First-principles data

A surface O atom (bonded to 3 Al, and to Ga of the adsorbate; 0.1 Å below the adsorbate-free surface's top heavy atom) beside intact adsorbed GaEt3 on pristine (0001) facet of α-phase Al$_{2}$O$_{3}$ (surface coverage 0.73 nm⁻²) was studied in PBEsol ΔSCF on r²SCAN+rVV10 geometries (remark: its lab check passed, but had no case like this; at best metastable, as a reacted form is lower), where its core-level O 1s binding energy (from the vacuum level of the adsorbate-free surface, calibrated to one measured line) equals 536.08 eV and its core-level O 1s binding-energy shift (relative to the substrate's own line) equals 0.61 eV.
An O atom (in C5H13O2Si; bonded to C and Si; one of 2 alike) of the adsorbed product of the step N-H* + Si(nPr)(OMe)3 → N-Si(nPr)(OMe)2* + MeOH on (0001) surface of β-Si$_{3}$N$_{4}$ with NH$_{2}$ and NH coverages of 6.0 and 6.0 nm⁻² (surface coverage 0.67 nm⁻²) was studied in r²SCAN ΔSCF on r²SCAN+rVV10 geometries (remark: its lab check passed, but had no case like this; the product may have lower forms), where its core-level O 1s binding energy (from the vacuum level of the adsorbate-free surface, calibrated to one measured line) equals 536.37 eV.